Simulation summary

Compound, System, Functional, Remark, Harmonic band position averaged over modes with intensities as weights [cm^-1]
α-quartz SiO2(10-10) with 7.6 vicinal SiOH/nm², "band of the rock of CH3 bonded to Si (the highest in wavenumber of 3 such; 3 modes per cell) at the reacting site after the step O-H* + SiMe3(NMe2) → O-SiMe3* + HNMe2, cell area 1.3 nm²", DFT (PBEsol), such values missed their lab check in r2SCAN+rVV10; the product may have lower forms, 837